compound	symmetry	system	method	energy difference ΔE with respect to the unstrained lattice [meV per atom]	⟨σ_∥⟩ (tension positive) [GPa]
MgScPt	Cmcm	-4.5% (001) biaxial strain	PET-OMat-S (machine-learned potential)	41.15	-7.548